Computed values

Within MACE-MPA-0 (machine-learned potential), NbMoAgAl₅ (Pmm2) is found to have a GH of 80.86 GPa, a modulus of elasticity (Hill average) of 206.9 GPa, a Hill-averaged Poisson ratio of 0.279, a speed of sound (longitudinal, polycrystalline) of 6.748 km s⁻¹, a transverse elastic wave velocity in the polycrystal of 3.735 km s⁻¹ and a Debye temperature (elastic) of 497.3 K.